Calculated properties

When the encounter complex for gas-phase conversion of MoO2Br2 and In(CH3)3 into MoO2(CH3)Br and In(CH3)2Br by ligand exchange (spin singlet) is calculated with ωB97X-D3(BJ), the indium–bromine distance for the bond that the reaction forms is 4.99 angstrom and the MBO of the In–Br bond that forms in the reaction is 0.00.